HfO2: polar orthorhombic HfO2 with 2 La and 2 H added, and 2 Hf and 1 O removed, in charge state −2, structure 44d59e
functional: PBEsol
E − E_start: -3.69 eV

Si: silicon with 1 Li and 1 H added, and 1 Si removed, in charge state −2, structure 526931
functional: r²SCAN
E − E_start: -0.44 eV

GaN: GaN with 1 Mg and 1 Zn added, and 2 Ga and 1 N removed, structure d6d0a7
functional: r²SCAN
E − E_start: -1.02 eV

SiO2: α-quartz with 2 N, 1 P and 1 H added, and 1 O and 1 Si removed, in charge state +1, structure 6e049b
functional: PBEsol
E − E_start: -2.51 eV

MoS2: monolayer MoS2 with 3 H added and 1 S removed, structure 970cc3
functional: PBEsol
E − E_start: -0.60 eV

Al2O3: α-Al2O3 with 1 Ga and 1 O added, and 1 Al removed, structure 37a1af
functional: PBEsol
E − E_start: -0.21 eV